Calculated properties

V4Si3GeS4 (space group I-42m) by PBEsol+DMFT => largest lasting moment of a d shell in the paramagnet 0.398 μB, largest instantaneous moment of a d shell 1.849 μB, mass enhancement of the quasiparticles 1.476
FeB-type titanium monosilicide, +1% (001) biaxial strain, out-of-plane dimension fixed by PBEsol+DMFT => largest lasting moment of a d shell in the paramagnet 0.063 μB, largest instantaneous moment of a d shell 1.639 μB, mass enhancement of the quasiparticles 1.140
YRhTe (space group F-43m) by PBEsol+DMFT => largest lasting moment of a d shell in the paramagnet 0.026 μB, largest instantaneous moment of a d shell 1.094 μB
D019 Fe3Sn (space group P63/mmc), +0.5% uniaxial strain along [1-100] by PBEsol+DMFT => largest lasting moment of a d shell in the paramagnet 1.913 μB, largest instantaneous moment of a d shell 2.394 μB, mass enhancement of the quasiparticles 5.155